Within r2SCAN, Lu2O2(SO4) (C2/c) is found to have a VB1–VB2 splitting of 0.00 eV. Within r²SCAN+rVV10, AcPr<sub>2</sub>Rb<sub>3</sub>Te<sub>6</sub> (#12) is found to have a VB1–VB2 splitting of 0.00 eV.